tetragonal Ru4ZnSi3 [P-4m2] | DFT-r2SCAN | crystal density: 9.19 g/cm3 | energy relative to competing phases: 5 meV atom⁻¹ | atomization energy per atom: 5.63 eV per atom | D(E_F): 0.36 per eV per atom